Simulation summary

compound; system; method; remark; total ionization cross section at an incident electron energy of 70 eV [Å²]; total ionization cross section at an incident electron energy of 100 eV [Å²]; total ionization cross section at an incident electron energy of 200 eV [Å²]; total ionization cross section at an incident electron energy of 500 eV [Å²]; total ionization cross section at an incident electron energy of 1000 eV [Å²]
gaseous MoCl4(OtBu); name: (tert-butoxo)tetrachloromolybdenum; binary-encounter-Bethe (BEB) theory on G0W0 levels//ωB97X-D3(BJ); not checked against measurements; 31.7; 30.6; 24.0; 14.0; 8.44
gaseous As(NH2)(OtBu)2; name: aminobis(tert-butoxy)arsine; binary-encounter-Bethe (BEB) theory on Hartree-Fock orbitals with an ωB97M-V threshold; not checked against measurements; 29.0; 28.7; 23.1; 13.7; 8.35